Calculations on ML α-In₂Se₃ (octahedral In down) in contact with Zn(0001) with r²SCAN+rVV10 with HSE06 band edges (remark: this method failed a lab check: a barrier's change between two contacts, against spectra) yield an n-type Schottky barrier of -0.531 eV and a p-type Schottky barrier of 2.07 eV.